Within rev-vdW-DF2, CH3C(CH2)NCCHN adsorbed on the Co/Si-terminated CoSi2(110) surface is found to have a longest carbon-nitrogen bond length in the adsorbate of 1.40 Å.

Ni(dmap)2 adsorbed on Ni/Si-terminated NiSi(111) precovered with 5.2 Cl per nm² (1.54 nm² cell, dmap: 1-dimethylamino-2-propoxide) was studied in rev-vdW-DF2 (remark: the layer rearranges into a higher form than its reference, and a lower one may exist; the search may have missed a lower arrangement of the layer), where its longest carbon-nitrogen bond length in the adsorbate equals 1.48 Å and its d(Ni–O) in the adsorbate equals 2.08 Å.